DFT results

Co₇Ga₃(110) surface (No. 12) (7.6 Å thick film) was studied in r2SCAN, where its DOS near E_F (about ±0.2 eV) equals 0.555 states/eV per atom, its spin polarization near the Fermi level equals -50.93 % and its largest single-site spin moment (m_max) equals 2.177 Bohr magnetons.
The point defect Ni_Ti (q = 0) in TiNiCu₄Al₂ (No. 47) (32-atom supercell, elemental reference states) was studied in r2SCAN+rVV10, where its E_form equals 0.20 eV.